gaseous RuCl2(NH2)⁺, triplet, cation of: amidodichlororuthenium
functional: PBE0-D3(BJ)//ωB97X-D3(BJ)
electronic energy of the quintet relative to the triplet: 0.31 eV

gaseous RuCl2(NH2)⁻, triplet, anion of: amidodichlororuthenium
functional: B2GP-PLYP-D3(BJ)//ωB97X-D3(BJ)
electronic energy of the quintet relative to the triplet: 0.18 eV

gaseous Ta(NH2), name: amidotantalum
functional: PBE0-D3(BJ)//ωB97X-D3(BJ)
electronic energy of the quintet relative to the triplet: 0.14 eV

gaseous MoMe(CO)2⁺, triplet, cation of: dicarbonyl(methyl)molybdenum
functional: r2SCAN-D4//ωB97X-D3(BJ)
electronic energy of the quintet relative to the triplet: 0.54 eV

gaseous Mo(EtCp)⁺, triplet, rearranged, cation of: (ethylcyclopentadienyl)molybdenum
functional: PBE0-D3(BJ)//ωB97X-D3(BJ)
electronic energy of the quintet relative to the triplet: 0.18 eV

gaseous WCpH2⁻, triplet, anion of: (cyclopentadienyl)dihydridotungsten
functional: B2GP-PLYP-D3(BJ)//ωB97X-D3(BJ)
electronic energy of the quintet relative to the triplet: 0.30 eV

gaseous MnCp2⁺, triplet, cation of: bis(cyclopentadienyl)manganese
functional: ωB97M-V//ωB97X-D3(BJ)
electronic energy of the quintet relative to the triplet: 0.34 eV

gaseous WF3⁻, triplet, anion of: tungsten trifluoride
functional: B2GP-PLYP-D3(BJ)//ωB97X-D3(BJ)
electronic energy of the quintet relative to the triplet: 0.51 eV

gaseous RuF2(OH)⁺, triplet, cation of: difluoro(hydroxo)ruthenium
functional: B2GP-PLYP-D3(BJ)//ωB97X-D3(BJ)
electronic energy of the quintet relative to the triplet: 0.18 eV

gaseous ReOBr, name: bromooxorhenium
functional: B2GP-PLYP-D3(BJ)//ωB97X-D3(BJ)
electronic energy of the quintet relative to the triplet: 0.41 eV

gaseous RhCl(OH)⁺, triplet, cation of: chloro(hydroxo)rhodium
functional: r2SCAN-D4//ωB97X-D3(BJ)
electronic energy of the quintet relative to the triplet: -0.01 eV

gaseous Mo(iPrCp)H, name: hydrido(isopropylcyclopentadienyl)molybdenum
functional: PBE0-D3(BJ)//ωB97X-D3(BJ)
remark: a ground state's spin is unsure
electronic energy of the quintet relative to the triplet: 0.09 eV